Within HSE06 hybrid DFT, the neutral C vacancy (V$_{\mathrm{C}}$) in TaTi$_3$C [No. 12] (30-atom cell, from the pure elements) (remark: doubtful: it includes the strain energy of another functional's geometry) is found to have a ΔE$_f$ of 2.44 eV.
ordered Si$_{0.5}$Ge$_{0.375}$Sn$_{0.125}$ [No. 8] was studied in r2SCAN meta-GGA, where its cell parameter a equals 6.923 Å, its unit-cell parameter b equals 3.998 Å, its lattice parameter c equals 13.32 Å, its D$_{calc}$ equals 4.106 g/cc, its mean nearest-neighbour (NN) spacing equals 2.407 Å and its avg. NN distance (Ge) equals 2.408 Å.
Pd$_2$FeO$_6$ [No. 162] was studied in v2-sregTM, where its computed band gap E$_g$ equals 0.00 eV.
Within HISS, Co2PtNiCu4 [P3m1] is found to have a computed band gap E$_g$ of 0.00 eV.